Calculated properties

Q: What does r²SCAN with half a core hole give for an O atom (neighbours Ga at 1.84 Å (which has 4 O), Zn at 1.93 Å (4 O), In at 2.15 Å (5 O)) in amorphous In-Ga-Zn-O (In:Ga:Zn = 1:3:2) (quenched structure 6, no defects, broadening of 1 eV, energy axis shifted so the ZnO peak matches experiment) (remark: not checked against measurements; a learned potential made the glass)?
A: The O K-edge XAS peak cross-section (1st of 3 peaks) is 1.06 Mb, the O K-edge XAS intensity at the top of peak 2 of 3 (as a cross section) is 0.79 Mb and the maximum cross-section of the 3rd of 3 peaks in the O K-edge absorption spectrum is 0.44 Mb.

Q: What does harmonic transition-state theory on r²SCAN+rVV10//rev-vdW-DF2 give for the loss of one H atom from adsorbed HCHO to the Ru(0001) surface, leaving HCO* and H*, at a chlorine precoverage of 5.9 atoms per nm² (lateral cell area: 1.02 nm²) (remark: the same calculation in rev-vdW-DF2 missed its lab check on clean surfaces' barriers)?
A: The base-10 logarithm of the forward reaction rate constant in s⁻¹ at 200 °C is 13.0, the base-10 logarithm of the forward reaction rate constant in s⁻¹ at 300 °C is 13.1, the base-10 logarithm of the forward reaction rate constant in s⁻¹ at 400 °C is 13.1 and the log10 kb (s⁻¹ per site, unit coverages) at 300 °C is 6.2.

Task: estimate the rev-vdW-DF2//r²SCAN+rVV10 result for 4H-SiC(000-1), with one H on each top C atom, after adsorbing 1.0 O per nm² (0.98 nm² cell) (remark: a rebuilt layer, which a real surface needn't reach; on the hexagonally stacked one of this polytype's two terraces; r2SCAN+rVV10 missed its lab check on level shifts).
Answer: vacuum level offset between the modified and unmodified surfaces (modified minus unmodified), referenced to the bulk-like region of the slab 0.39 eV

Task: estimate the RPBE//rev-vdW-DF2 result for CH2CC(O)O(ads) on Ir(100) (remark: the same calculation in rev-vdW-DF2 missed its lab check).
Answer: ΔEf (vs. CH4(g), H2O(g), H2(g)) 4.71 eV

Task: estimate the DFT (PBEsol) result for the band of the Si-O stretch of OH bonded to Si (one mode per cell) at the reacting site after the step O-SiMe3* + MgCp2 → O-Mg(C5H5)* + Si(C5H5)Me3 (earlier: SiMe3(NMe2) binds at O-H and loses NMe2 as HNMe2) on α-cristobalite SiO2(101) with 4.9 single silanols per nm² (1.6 nm² cell) (remark: the product may have lower forms).
Answer: mean bond distance of the stretching bonds 1.639 Å

Q: What does DD-RSH-CAM give for a Ru-on-La substitution (Ru_La) in rhombohedral lanthanum aluminum oxide in R-3c, rhombohedral?
A: The shortest Ru–O bond length, q = +3 is 1.77 Å, the Δr(Ru) from the lattice site, q = +3 is 0.88 Å, the shortest Ru–O bond length, q = +1 is 1.92 Å, the Δr(Ru) from the lattice site, q = +1 is 0.97 Å, the shortest Ru–O bond length, q = 0 is 1.93 Å and the Δr(Ru) from the lattice site, q = 0 is 0.96 Å.

Task: estimate the HSE06 hybrid DFT result for Ge on Hf's site in HfZrO4 in Pc (net spin 0 μB at charge 0 and 1 μB at charge -1) (remark: one charge is never the lowest (negative U)).
Answer: transition level ε(0/-) measured from the VBM 4.18 eV and transition level ε(0/-) measured down from the CBM 1.44 eV

Q: What does harmonic transition-state theory on rev-vdW-DF2 give for the splitting of surface-bound SiH3CH3 into adsorbed SiH2CH3 and one hydrogen adatom on the silicon-terminated (112) face of tetragonal WSi2 precovered with 8.0 chlorine atoms per square nanometer (lateral cell area: 1.24 nm²) (remark: this method missed its lab check on clean surfaces' barriers; the layer has a lower arrangement that the search missed; the surface itself rearranges; counts from the reactant's rearranged layer; the top may be too high, as its layer is in a higher form than the reactant's; may include a further rebuilding of the surface)?
A: The log10(sr) at 300 °C, with sr the reactive sticking coefficient without blocking by the layer is -17.2.

Task: estimate the BEEF-vdW on rev-vdW-DF2 geometries result for an ordered monolayer of the carboxylic acid C8H8O2 (R-COOH → RCOO* + H*, R = benzyl, H* on a surface anion) on adsorbate-free anatase TiO2(101) (packing density 5.17 molecules/nm², 2 per supercell) (remark: this kind of calculation missed its lab check; such changes were mostly too negative).
Answer: WF shift vs. uncoated substrate (flat-band vacuum-level step) -0.71 eV

Q: What does RPBE//rev-vdW-DF2 give for the reaction Rh(C2H4)2(Cp)* → Rh(cyclo[CCHCHCHCH])(C2H4)2* + H* on Rh(211) precovered with 1.7 (Cp) per nm² (1.78 nm² cell) (remark: the layer rearranges into a higher form than its reference, and a lower one may exist; the search may have missed a lower arrangement of the layer; the clean surface was searched harder than the layer; the clean surface's value is doubtful)?
A: The transition-state energy relative to that on the clean surface, both referenced to the gas phase is 1.41 eV.

Task: estimate the LAK on r²SCAN geometries result for an O atom (bonded to 2 In and 1 Zn; 2.79 Å from the defect) at an O vacancy (charge +2; the missing O was bonded to 2 In and 2 Zn; nearest metals Zn at 2.3 Å, In at 2.4 Å, In at 2.4 Å, Zn at 2.7 Å and In at 3.8 Å) in indium zinc oxide (amorphous, 5 In per 1 Zn) (remark: such values missed their lab check; a learned potential made the glass).
Answer: nuclear quadrupole coupling constant C_Q of ¹⁷O 4.38 MHz

Q: What does HSE06+D3(BJ) give for an O vacancy in the near-interface region of amorphous SiO2 on a single MoS2 layer (a-SiO2 side, 2.7 Å from interface 1, site with 2 Si nearest neighbors) (remark: one site in one model; a metastable level; not converged with the cell's size; this method missed its lab check; includes rebonding)?
A: The mass-weighted displacement ΔQ between charge states +2 and +1 is 5.6 amu^½ Å.

Q: What does r²SCAN-D4/SMD//B3LYP-D4 with 12 explicit outer waters give for the aqueous equilibrium [MoO2(HPO4)(OH)(H2O)2]⁻ ⇌ [MoO3(HPO4)]²⁻ + 2 H2O + H⁺ (ligand, in any protonation state: phosphate) (remark: the same calculation in ωB97M-V/SMD missed its lab check; the method's mean absolute error on like measurements is 2.6 log units)?
A: The pKa (25 °C) is 1.7.

Q: What does transition-state theory on r²SCAN+rVV10 give for Ta/Cu(100) (single adatom, 3% biaxial tensile strain) (remark: not checked against measurements; the adatom is metastable, as it's lower once it enters or rearranges the surface; functionals disagree on its spin)?
A: The k_hop per path along the easiest direction (T = 25 °C) is 2.8 s⁻¹, the k_hop per path along the easiest direction (T = 100 °C) is 690 s⁻¹, the k_hop per path along the easiest direction (T = 250 °C) is 370000 s⁻¹ and the k_hop per path along the easiest direction (T = 400 °C) is 1.2e+07 s⁻¹.

Q: What does PBEsol on HSE06 geometries give for a defect pair of a Li-on-Mg substitution and a H interstitial (Li_Mg–H_i) in rocksalt magnesium monoxide (charge -1, spin 1/2, about C3v symmetry, nucleus: Mg with 6 O at 1.98 to 2.12 Å, 3.62 Å from the atom with the most spin, mean of 3 alike) (remark: this charge is never the stable one)?
A: The ²⁵Mg NQCC is -6.35 MHz and the local spin population from Voronoi analysis is 0.007 electrons.

Task: estimate the r²SCAN+rVV10 result for a shorted capacitor of tetragonal (P4mm) BaTiO3 (001) on SrO-ended SrRuO3(001) and under TiN(001) (17 cation planes thick, ending in TiO2, cubic perovskite SrRuO3 and rock-salt TiN strained to fit the film, abrupt single-domain model, polarized away from the top interface) (remark: not checked against measurements; the top electrode is strained by up to 6.1%; a band edge is near the Fermi level in r2SCAN+rVV10, so carriers may spill into the film).
Answer: normal component of the zero-field polarisation for the structure at the film's mid-thickness 34.3 μC cm⁻²

Task: estimate the r²SCAN+rVV10 result for the reaction Si-O + NH3 → Si-NH2 + H-O of one molecule with one Si-O bond in amorphous HfSiO4 (mean over 3 typical bonds) (remark: this method missed its lab check on reaction energies; a learned potential made the glass; the search is unsure in glasses with a metal; at some sites the attacked bond doesn't fully break; at some sites the search may have missed a lower form).
Answer: reaction energy ΔE referenced to the isolated molecule and the bare glass, negative if favorable 0.14 eV

Task: estimate the B2GP-PLYP-D3(BJ)//ωB97X-D3(BJ) result for gaseous SiF3(hmds) (name: (bis(trimethylsilyl)amino)trifluorosilane) (remark: not checked against measurements).
Answer: vertical ionisation energy (VIE) 9.63 eV and adiabatic IP 9.05 eV

Q: What does HSE06 hybrid DFT give for N_O defect near the interface between amorphous Al2O3 and the amorphous InGa3Zn2O8 beneath it (site in the amorphous InGa3Zn2O8 film, 0.2 Å off interface 1, bonds to 1 aluminum, 1 gallium and 1 zinc) (remark: one site in one model; this method missed its lab check)?
A: The isotropic hyperfine coupling constant A_iso of the 14N nucleus with the most spin density, charge state +3 is 23.0 MHz.

Task: estimate the LAK on r²SCAN geometries result for a Ga atom (bonded to 5 O; 3.22 Å from the defect) at an O vacancy holding one H (charge -1; as H on metal; the missing O was bonded to 1 In, 1 Ga and 2 Zn; nearest metals Ga at 1.8 Å, Zn at 2.1 Å, In at 2.4 Å, Zn at 2.7 Å and Ga at 3.2 Å) in amorphous In-Ga-Zn-O (In:Ga:Zn = 3:2:1) (remark: such values missed their lab check; a learned potential made the glass; it may ionize in a larger cell; metals trap two of the electrons, and in HSE06 such forms are almost never as stable as charge +1; the sign means little, as η is near 1).
Answer: ⁷¹Ga quadrupole coupling constant (C_Q) -7.6 MHz

Q: What does LAK on r²SCAN geometries give for an O atom (bonded to 2 In and 2 Zn; 3.49 Å from the defect) at an O vacancy (charge +2; the missing O was bonded to 1 In, 1 Ga and 2 Zn; nearest metals Zn at 1.9 Å, Zn at 2.2 Å, Ga at 2.4 Å, In at 2.6 Å and Zn at 3.1 Å) in amorphous In-Ga-Zn-O (In:Ga:Zn = 5:1:6) (remark: such values missed their lab check; a learned potential made the glass)?
A: The nuclear quadrupole coupling constant C_Q of ¹⁷O is 1.95 MHz.

Q: What does r2SCAN meta-GGA give for a defect pair of Bi at a substitutional site and a Ni interstitial (Bi_Si–Ni_i) in diamond cubic elemental silicon in Fd-3m, cubic (total spin moment of 0 μB in the +1 charge state and 1 μB in the 0 charge state) (remark: the pair isn't bound at some charges; depends on the cell's size; such values missed their lab check)?
A: The emission FWHM at 0 K for electron capture in charge state +1 is 0.04 eV and the emission FWHM at 0 K for hole capture in charge state 0 is 0.05 eV.

Q: What does HSE06 hybrid DFT give for Pd on Ti's site in tetragonal SrTiO3 in I4/mcm (charge -1, spin 1/2, about C1 symmetry, nucleus: O with 1 Ti at 1.82 Å, 1 Pd at 2.13 Å and 3 Sr at 2.56 to 2.76 Å, 2.13 Å from the atom with the most spin, mean of 2 alike) (remark: some of the distortion may be the host's own)?
A: The ¹⁷O HFC principal value Aii (lowest in magnitude) is -86.4 MHz, the oxygen-17 hyperfine interaction tensor eigenvalue with the middle absolute value is -86.5 MHz, the ¹⁷O principal hyperfine coupling constant (largest in magnitude) is -140 MHz and the core contribution to the ¹⁷O Fermi contact term is 14.2 MHz.

Task: estimate the RPBE//rev-vdW-DF2 result for SiH3SiH2 on silicon-terminated CoSi2(111) with a pre-existing 1,4-diisopropyl-1,4-diazabutadiene (iPr-DAD) coverage of 0.7 per nm² (1.49 nm² cell, iPr-dad: 1,4-diisopropyl-1,4-diazabutadiene) (remark: the same calculation in rev-vdW-DF2 missed its lab check on clean surfaces).
Answer: energy of formation from SiH4(g) and H2(g) -0.31 eV

Q: What does G0W0@ωB97X-D3(BJ)//ωB97X-D3(BJ) give for gaseous AuCl(NH3) (name: amminechlorogold) (remark: not checked against measurements)?
A: The binding energy of occupied level 1 counted down from the HOMO, degenerate levels counted once is 9.2 eV, the binding energy of occupied level 2 counted down from the HOMO, degenerate levels counted once is 9.7 eV, the binding energy of occupied level 3 counted down from the HOMO, degenerate levels counted once is 10.8 eV, the binding energy of occupied level 4 counted down from the HOMO, degenerate levels counted once is 11.7 eV, the binding energy of occupied level 5 counted down from the HOMO, degenerate levels counted once is 11.8 eV and the binding energy of occupied level 6 counted down from the HOMO, degenerate levels counted once is 15.7 eV.

Q: What does r2SCAN meta-GGA give for an O atom (neighbours Ga at 1.84 Å (which has 4 O), Ga at 1.85 Å (4 O), Ga at 2.03 Å (5 O); 2.85 Å from the defect) at interstitial H (charge -1; as H on metal; nearest metals Ga at 1.5 Å, Ga at 2.6 Å, Ga at 2.8 Å, Ga at 3.4 Å and Zn at 3.4 Å) in amorphous In-Ga-Zn oxide (In:Ga:Zn = 1:2:1) (remark: not checked against measurements; a learned potential made the glass; usually not the lowest form at this charge; includes a lasting rearrangement of the glass; without the cell's charged background, about 0.2 eV higher per unit of positive charge; with the core hole its sign may differ)?
A: The initial-state ΔBE(O 1s) vs. the O mean in the defect-free film is 0.50 eV and the O 1s binding energy shift without final-state effects, relative to the same atom in the absence of the defect is 0.55 eV.

Task: estimate the r2SCAN meta-GGA result for a free-standing (010) slab, 1.24 nm thick, of titanium disilicide in Fddd, orthorhombic (a < b < c, 18 atomic layers thick, both surfaces Si-terminated and cut 0.72 Å above the next Ti layer, ordered Cl adlayer of 4.9 atoms/nm² on the top surface).
Answer: optimized spacing between layers 1 and 2, counted from the top surface 0.553 Å, optimized spacing between layers 2 and 3, counted from the top surface 0.862 Å and optimized spacing between layers 3 and 4, counted from the top surface 0.502 Å

Q: What does binary-encounter-Bethe (BEB) theory on G0W0 levels//ωB97X-D3(BJ) give for gaseous HfCl2(OMe) (name: dichloro(methoxo)hafnium) (remark: not checked against measurements)?
A: The total ionisation cross section σ_ion for 8 eV electrons is 0.101 Å², the total ionisation cross section σ_ion for 10 eV electrons is 0.424 Å², the total ionisation cross section σ_ion for 12 eV electrons is 0.767 Å², the total ionisation cross section σ_ion for 15 eV electrons is 2.97 Å², the total ionisation cross section σ_ion for 20 eV electrons is 6.71 Å² and the total ionisation cross section σ_ion for 30 eV electrons is 11.6 Å².

Task: estimate the r²SCAN+rVV10 result for one O atom on free-standing graphene with a divacancy whose 4 rim atoms each carry one H (where it lands).
Answer: largest harmonic wavenumber from the guest-only partial Hessian (sheet frozen) 705 1/cm, harmonic vib. freq. of the guest (2nd highest, frozen host) 462 1/cm and 3rd highest harmonic vibrational frequency of the guest (sheet fixed) 383 1/cm

Q: What does PBEsol on rescaled r²SCAN geometries give for fluorine trapped by the carbon vacancy in Ti2AlC in P6_3/mmc, hexagonal (F adjacent to 6 Ti) (remark: not checked against measurements)?
A: The binding energy Eb between the vacancy and the F interstitial (zero-point vibrations omitted, positive if binding is favourable) is 1.40 eV and the zero-point-corrected vacancy binding energy E_bind of interstitial F (ZPE from r2SCAN, positive when binding is favorable) is 1.38 eV.

Q: What does r²SCAN+rVV10 give for a free-standing (111) film of 5 cation layers cut from cubic (Fm-3m) ZrO2 (at +3% biaxial strain, bare, held to its symmetry) (remark: not checked against measurements; keeps its phase only while its symmetry is held; the k-mesh can miss a band edge)?
A: The E_vac − E_CBM(bulk) averaged over both faces is 3.10 eV.

Task: estimate the DD-PBE0 on HSE06 geometries result for Ag on Hf's site in monoclinic HfO2 in P21/c (charge -2, spin 1/2, about C1 symmetry, nucleus: Hf with 7 O at 1.97 to 2.25 Å, 3.82 Å from the atom with the most spin) (remark: hardly checked against measurements for such a metal; the isotropic part lacks core polarization).
Answer: ¹⁷⁷Hf isotropic hyperfine parameter a_iso 6.46 MHz and dipolar ¹⁷⁷Hf hyperfine coupling constant T (A∥ = a_iso + 2T) 0.97 MHz